Calculations on UAl2 (Fd-3m) with PET-OMat-S (machine-learned potential) (remark: without LO-TO splitting) yield a top zone-centre optical mode of 424 cm-1.